PBEsol predicts that a B-on-N substitution in θ-TaN (remark: not checked against measurements) has a ΔE^f (hydrostatic, ΔV/V0 = -1.5%) of 111 meV, a ΔE^f (hydrostatic, ΔV/V0 = +1.5%) of -113 meV, a formation energy relative to the unstrained crystal at -2% biaxial strain in the (001) plane of 304 meV, a formation energy relative to the unstrained crystal at +2% biaxial strain in the (001) plane of -306 meV, a change in defect formation energy at -1% strain under uniaxial stress along [100] of 53 meV and a change in defect formation energy at +1% strain under uniaxial stress along [100] of -54 meV.
HSE06 gives B on C's site next to a vacancy of C in 4H-SiC (space group P63mc) (in its lowest form at each charge) (remark: not checked against measurements) a ΔEf (q = 0) at a hydrostatic volume change ΔV/V0 = -1.5% of 65 meV, a ΔEf (q = 0) at a hydrostatic volume change ΔV/V0 = +1.5% of -76 meV, a change in defect formation energy at -2% biaxial strain in the (001) plane for charge state 0 of -59 meV, a change in defect formation energy at +2% biaxial strain in the (001) plane for charge state 0 of -211 meV, a formation enthalpy change of the defect in charge state 0 with uniaxial loading along [100] to -1% strain, preferred orientation of -69 meV and a formation enthalpy change of the defect in charge state 0 with uniaxial loading along [100] to +1% strain, preferred orientation of -74 meV.
HSE06 gives O on N's site next to a vacancy of N in BN (space group F-43m) (in its lowest form at each charge) (remark: not checked against measurements) a ΔEf (q = 0) at a hydrostatic volume change ΔV/V0 = -1.5% of -43 meV, a ΔEf (q = 0) at a hydrostatic volume change ΔV/V0 = +1.5% of 30 meV, a change in defect formation energy at -2% biaxial strain in the (001) plane, most favorable orientation, charge state 0 of -284 meV, a change in defect formation energy at +2% biaxial strain in the (001) plane, most favorable orientation, charge state 0 of -47 meV, a formation enthalpy change of the defect in charge state 0 with uniaxial loading along [110] to -1% strain, preferred orientation of -175 meV and a formation enthalpy change of the defect in charge state 0 with uniaxial loading along [110] to +1% strain, preferred orientation of -164 meV.
HSE06 gives a Re-on-Ga substitution in InGaZnO4 (space group P2/m, no. 10) (cations ordered, energetically most favourable configuration at each charge) (remark: the supercell may bias an open shell's anisotropy; not checked against measurements) a change in defect formation energy at -1.5% volumetric strain under hydrostatic deformation, charge state +3, Fermi level at the VBM of 258 meV, a change in defect formation energy at +1.5% volumetric strain under hydrostatic deformation, charge state +3, Fermi level at the VBM of -254 meV, a change in defect formation energy at -2% biaxial strain in the (001) plane for charge state +3, with the Fermi level at the VBM of -139 meV, a change in defect formation energy at +2% biaxial strain in the (001) plane for charge state +3, with the Fermi level at the VBM of 85 meV, a change in defect formation energy at -1% strain under uniaxial stress along [100], charge state +3, Fermi level at the VBM of 2 meV and a change in defect formation energy at +1% strain under uniaxial stress along [100], charge state +3, Fermi level at the VBM of -20 meV.